Calculated properties

the sixth intermediate in the aqueous cleavage of the Si-N bond of Si(NH2)2(OH)-NHSiH3 (a cluster model of silicon nitride) by acetic acid (3 further explicit waters, etchant at 1 mol/L, associative path; at this point: adduct) was studied in B3LYP-D4/C-PCM, where its Si(central)–N(leaving) bond length equals 2.035 Å.